1. YGe2TaO8 (space group I-4m2), +1.5% uniaxial strain along [001]: LAK CBM effective mass 1.81 mₑ
2. Ag2O (silver oxide) (space group R-3m), +1.2% biaxial strain in the (0001) plane: SOGGA11 density of states within about 0.2 eV of the Fermi energy 0.688 states/eV per atom, E(ε) − E(0) 0.233 meV per atom, mean biaxial stress (tension positive) 0.760 GPa
3. Ca2HfNb3Ir4 (space group C222): OFR2 (remark: doubtful: it includes the strain energy of another functional's geometry) formation energy per atom -0.59 eV/atom
4. ZrTi2S3Se3 (space group Cm): r²SCAN+D3(BJ) volumetric mass density 4.398 g/cc, mean nearest-neighbour distance 2.479 Å, length of lattice vector a 13.35 Å, lattice parameter b 3.562 Å, cell length c 8.634 Å, β (conventional cell) 106.9 degrees